Computed values

At the r2SCAN level, P occupying a lattice site of Si with additional H near the interface between a film of SiO2 and its Si(001) substrate (z = 2.7 Å into Si, with z = 0 at interface 1) (remark: one site in one model; this method missed its lab check) shows a relaxed Si-H bond length, charge 0 of 1.479 Å, a harmonic Si-H stretching-mode wavenumber (q = 0) of 2236 cm-1, an anharmonic ν(Si-H), q = 0 of 2171 cm-1, a harmonic Si–²H stretching frequency, charge state 0 of 1609 cm-1 and a ν_anh(Si-D), charge 0 of 1575 cm-1.